DFT results

crystal & space group & system & functional & remark & result \\
\hline
BaHfP₂ & R-3m & neutral vacant barium site, 28-atom cell & DFT (r2SCAN) & - & density of states within about 0.4 eV of the Fermi level 0.313 states/eV per atom \\
Cs₂SrMgBr₆ & Fm-3m & - & r²SCAN+D3(BJ) & doubtful: it includes the strain energy of another functional's geometry & formation energy -2.26 eV/atom \\
NaGeSb & P63mc & (10-10) surface, 3.5 Å film & hybrid DFT (HSE06) & - & calculated smallest direct gap 0.998 eV \\
4Hb-TaS2 & P63/mmc & Ni substituting for Ta (site 1 of 2), 25% Ni & rVV10 & - & density of states within about 0.4 eV of the Fermi level 0.503 states/eV per atom; spin polarisation near the Fermi level -2.44 %; net spin moment of the cell 0.363 μB; largest spin moment on one atom 0.088 μB \\
MoPd₃ & R-3m & (11-20)-oriented surface, 8.2 Å film & vdW-DF-cx & - & density of states within about 0.2 eV of the Fermi level 1.059 states/eV per atom \\
TiVGe & P4/nmm & (001)-oriented surface, 7.0 Å film & DFT (r2SCAN) & - & mean distance to the nearest neighbour 2.542 Å; distance between the film's outermost nuclei 4.557 Å; shortest distance between two atoms 2.526 Å \\
ZrSnPtS₆ & P3m1 & arsenic substituting for sulfur (site 2 of 6), 1 in 24 & N12 & - & calculated widest gap near the Fermi level 0.313 eV; calculated gap between filled and empty levels 0.000 eV \\
ordered In₀.₆₂₅Al₀.₃₇₅P₀.₈₇₅Sb₀.₁₂₅ & Pm & - & DSH & - & calculated widest gap near the Fermi level 1.417 eV; calculated gap between filled and empty levels 1.417 eV \\
NiCu₃Ag₃Zn & Amm2 & - & mBEEF & doubtful: it includes the strain energy of another functional's geometry & formation energy 0.09 eV/atom \\
Pt5Cu7 & Cmmm & - & MACE-MPA-0 (machine-learned potential) & - & formation energy -0.11 eV/atom \\
Mn₂Al₅ & R-3m & vanadium substituting for manganese, 1 in 8 & DFT (LDA) & - & density of states within about 0.4 eV of the Fermi level 0.603 states/eV per atom; largest spin moment on one atom 0.000 μB \\
Sr₂PdGe₂ & C2/m & (010)-oriented surface, 6.6 Å film & vdW-DF3-opt2 & - & density of states within about 0.2 eV of the Fermi level 0.619 states/eV per atom \\